Calculated properties

the reaction Ru(chd)(CO)* → Ru(chd)* + CO* on Ru(0001), chd: 1,3-cyclohexadiene / rev-vdW-DF2 / breaking Ru-C bond distance at the TS: 2.62 Å / transition-state imaginary-mode wavenumber with immobile slab atoms, sign dropped: 63 cm^-1 / transition-state net Bader charge of the adsorbate: -0.16 e / zero-point energy correction to the forward activation energy: 0.08 eV